Calculated properties

r²SCAN predicts that Fe2RhPt3 (No. 65) has a (ρλ)_max (worst transport axis) of 14.3 ×10⁻¹⁶ Ω m² and a transport spin polarisation of 46 %.
r²SCAN predicts that La6YRh4 (No. 1) has a (ρλ)_max (worst transport axis) of 38.9 ×10⁻¹⁶ Ω m².
r²SCAN gives Sc5ZrIn4 (No. 123) a (ρλ)_max (worst transport axis) of 62.5 ×10⁻¹⁶ Ω m² and a transport spin polarisation of -13 %.
r²SCAN gives Mg8RhSn2 (No. 71) a (ρλ)_max (worst transport axis) of 25.7 ×10⁻¹⁶ Ω m².